formula	symmetry	theory	remark	ΔH<sub>f</sub> [eV per atom]
Br<sub>2</sub>GeI<sub>4</sub>In<sub>2</sub>Pb	Cm, No. 8	PBEsol	-	-0.7
La<sub>2</sub>MgO<sub>6</sub>Si	I4/m, No. 87	LAK	doubtful: it includes the strain energy of another functional's geometry	-3.5
intermetallic CoV	Pm-3m, No. 221	RPA@PBEsol	doubtful: it includes the strain energy of another functional's geometry	-0.1
intermetallic Ni<sub>2</sub>CuAl<sub>3</sub>	P-3m1, No. 164	PET-OMat-S (machine-learned potential)	-	-0.5
YZrPt	P4/nmm	PBEsol	-	-0.8
cadmium magnesium telluride (Cd<sub>4</sub>MgTe<sub>5</sub>)	R-3m, No. 166	r2SCAN	-	-0.5
potassium scandium sulfide (KScS<sub>2</sub>)	P-3m1, No. 164	PET-OMAD-S+D3(BJ) (machine-learned potential)	-	-1.9
Hf3Zr5S4	Cm	HSE06	-	-1.2